Nb4Co3 (P6/mmm) was studied in DFT-LDA, where its calculated electronic band gap equals 0.00 eV.